Crystal; Case; Theory; Remark; Substrate workfunction (WF) before SAM deposition [eV]
Al(111) (clean surface); ordered monolayer of the thiol C2H6S (R-SH → RS* + ½ H2, R = ethyl), 4.15 molecules per nm², 2 per cell; r2SCAN+rVV10 on rev-vdW-DF2 geometries; not checked against measurements; 4.15
bare Ir(111); ordered monolayer of the alcohol C18H38O (R-OH → RO* + ½ H2, R = octadecyl), 5.24 molecules per nm², 1 per cell; optB88-vdW on rev-vdW-DF2 geometries; "not checked against measurements; noisy by about 0.05 eV"; 5.77